amorphous 10:1:1 indium-gallium-zinc oxide, O atom (neighbours Ga at 1.88 Å (which has 4 O), In at 2.05 Å (5 O), Zn at 2.18 Å (5 O), In at 2.22 Å (6 O)), melt-quench model no. 4, without defects, 1 eV smearing, energy calibration from the experimental ZnO peak position; LAK with a full core hole on r²SCAN geometries (remark: not checked against measurements; a learned potential made the glass); O K-edge XAS cross section at the maximum of the sole peak: 0.98 Mb
amorphous In-Ga-Zn oxide (In:Ga:Zn = 2:1:1), O atom (neighbours Zn at 1.98 Å (which has 4 O), In at 2.06 Å (5 O), In at 2.09 Å (6 O)), defect-free, quenched sample 2, 1 eV broadening, energy scale calibrated to ZnO's measured peak; LAK with a full core hole on r²SCAN geometries (remark: not checked against measurements; a learned potential made the glass); maximum cross-section σ_max of the 1st of 2 O K-edge absorption peaks: 0.87 Mb; O K-edge absorption cross section at the 2nd of 2 peaks: 0.75 Mb
amorphous 5:1:6 indium-gallium-zinc oxide, O atom (neighbours Zn at 1.98 Å (which has 4 O), In at 2.03 Å (4 O), In at 2.31 Å (7 O), In at 2.35 Å (6 O)), melt-quench model no. 2, without defects, 1 eV smearing, energy calibration from the experimental ZnO peak position; LAK with a full core hole on r²SCAN geometries (remark: not checked against measurements; a learned potential made the glass); maximum cross-section σ_max of the 1st of 3 O K-edge absorption peaks: 0.81 Mb; O K-edge absorption cross section at the 2nd of 3 peaks: 0.67 Mb; maximum cross-section of the 3rd of 3 peaks in the O K-edge absorption spectrum: 0.41 Mb
amorphous Ga2O3, O atom (neighbours Ga at 1.86 Å (which has 4 O), Ga at 1.89 Å (5 O), Ga at 1.94 Å (5 O)), defect-free, quenched sample 1, 1 eV broadening, energy scale calibrated to ZnO's measured peak; LAK with a full core hole on r²SCAN geometries (remark: not checked against measurements; a learned potential made the glass); maximum cross-section σ_max of the 1st of 3 O K-edge absorption peaks: 1.31 Mb; O K-edge absorption cross section at the 2nd of 3 peaks: 1.13 Mb; maximum cross-section of the 3rd of 3 peaks in the O K-edge absorption spectrum: 0.45 Mb
amorphous 4:1:1 indium-gallium-zinc oxide, O atom (of a hydroxyl; neighbours Zn at 2.02 Å (which has 4 O), In at 2.25 Å (5 O), In at 2.40 Å (5 O); H at 0.992 Å; 0.99 Å from the defect) at interstitial H (charge +1; as a hydroxyl; nearest metals Zn at 2.5 Å, In at 2.6 Å, Ga at 2.6 Å, In at 2.7 Å and In at 3.0 Å), convolved with a 1 eV broadening function, energies calibrated on the observed peak of ZnO; r²SCAN with half a core hole (remark: not checked against measurements; a learned potential made the glass); maximum cross-section σ_max of the 1st of 2 O K-edge absorption peaks: 1.01 Mb; O K-edge absorption cross section at the 2nd of 2 peaks: 1.42 Mb
a-InGaZnO4 (cooling rate 3 K/ps), O atom (of a hydroxyl; neighbours Zn at 1.97 Å (which has 4 O), Zn at 2.05 Å (4 O), In at 2.23 Å (6 O); H at 0.988 Å; 0.99 Å from the defect) at interstitial H (charge +1; as a hydroxyl; nearest metals In at 2.3 Å, Zn at 2.4 Å, Zn at 2.4 Å, Ga at 2.7 Å and In at 2.8 Å), convolved with a 1 eV broadening function, energies calibrated on the observed peak of ZnO; LAK with a full core hole on r²SCAN geometries (remark: not checked against measurements; a learned potential made the glass; includes a lasting rearrangement of the glass); maximum cross-section σ_max of the 1st of 2 O K-edge absorption peaks: 1.17 Mb; O K-edge absorption cross section at the 2nd of 2 peaks: 1.10 Mb
amorphous In-Ga-Zn oxide (In:Ga:Zn = 1:3:2), O atom (neighbours Ga at 1.85 Å (which has 4 O), Ga at 1.94 Å (4 O), Ga at 1.98 Å (4 O); 2.43 Å from the defect) at an O vacancy (charge +2; the missing O was bonded to 2 In and 1 Ga; nearest metals Ga at 2.0 Å, Ga at 2.4 Å, In at 2.4 Å, In at 3.0 Å and Ga at 3.0 Å), 1 eV broadening, energy scale calibrated to ZnO's measured peak; r²SCAN with a full core hole (remark: not checked against measurements; a learned potential made the glass; includes a lasting rearrangement of the glass); maximum cross-section σ_max of the 1st of 4 O K-edge absorption peaks: 1.26 Mb; O K-edge absorption cross section at the 2nd of 4 peaks: 1.19 Mb; maximum cross-section of the 3rd of 4 peaks in the O K-edge absorption spectrum: 0.32 Mb; O K-edge NEXAFS peak height (absolute cross section, 4th of 4 peaks): 0.34 Mb
amorphous 1:1:4 indium-gallium-zinc oxide, O atom (neighbours Zn at 2.01 Å (which has 4 O), In at 2.10 Å (5 O), Zn at 2.10 Å (5 O), In at 2.17 Å (5 O)), melt-quench model no. 3, without defects, 1 eV smearing, energy calibration from the experimental ZnO peak position; LAK with a full core hole on r²SCAN geometries (remark: not checked against measurements; a learned potential made the glass); maximum cross-section σ_max of the 1st of 5 O K-edge absorption peaks: 0.73 Mb; O K-edge absorption cross section at the 2nd of 5 peaks: 0.79 Mb; maximum cross-section of the 3rd of 5 peaks in the O K-edge absorption spectrum: 0.69 Mb; O K-edge NEXAFS peak height (absolute cross section, 4th of 5 peaks): 0.70 Mb; O K-edge NEXAFS peak height (absolute cross section, 5th of 5 peaks): 0.43 Mb
am-In2O3, O atom (neighbours In at 2.09 Å (which has 5 O), In at 2.09 Å (6 O), In at 2.11 Å (5 O)), melt-quench model no. 1, without defects, 1 eV smearing, energy calibration from the experimental ZnO peak position; r²SCAN with half a core hole (remark: not checked against measurements; a learned potential made the glass); maximum cross-section σ_max of the 1st of 3 O K-edge absorption peaks: 1.03 Mb; O K-edge absorption cross section at the 2nd of 3 peaks: 0.91 Mb; maximum cross-section of the 3rd of 3 peaks in the O K-edge absorption spectrum: 0.92 Mb
amorphous 2:1:2 indium-gallium-zinc oxide, O atom (of a hydroxyl; neighbours Zn at 1.93 Å (which has 4 O), Zn at 2.07 Å (4 O), In at 2.43 Å (5 O); H at 0.979 Å; 0.98 Å from the defect) at interstitial H (charge +1; as a hydroxyl; nearest metals Zn at 2.4 Å, Zn at 2.5 Å, In at 2.8 Å, Ga at 3.0 Å and In at 3.1 Å), convolved with a 1 eV broadening function, energies calibrated on the observed peak of ZnO; r²SCAN with a full core hole (remark: not checked against measurements; a learned potential made the glass); maximum cross-section σ_max of the 1st of 3 O K-edge absorption peaks: 1.44 Mb; O K-edge absorption cross section at the 2nd of 3 peaks: 1.43 Mb; maximum cross-section of the 3rd of 3 peaks in the O K-edge absorption spectrum: 0.40 Mb
In-Ga-O in the amorphous phase (In:Ga at. ratio 1:1), O atom (of a hydroxyl; neighbours Ga at 1.93 Å (which has 5 O), In at 2.12 Å (5 O); H at 0.993 Å; 0.99 Å from the defect) at interstitial H (charge +1; as a hydroxyl; nearest metals Ga at 2.4 Å, In at 2.6 Å, In at 2.6 Å, In at 2.9 Å and In at 3.2 Å), convolved with a 1 eV broadening function, energies calibrated on the observed peak of ZnO; r²SCAN with a full core hole (remark: not checked against measurements; a learned potential made the glass); maximum cross-section σ_max of the 1st of 2 O K-edge absorption peaks: 1.63 Mb; O K-edge absorption cross section at the 2nd of 2 peaks: 0.40 Mb
amorphous 1:3:6 indium-gallium-zinc oxide, mean spectrum of 8 random O atoms, melt-quench model no. 4, without defects, 1 eV smearing, energy calibration from the experimental ZnO peak position; LAK with a full core hole on r²SCAN geometries (remark: not checked against measurements; a learned potential made the glass); O K-edge XAS cross section at the maximum of the sole peak: 0.91 Mb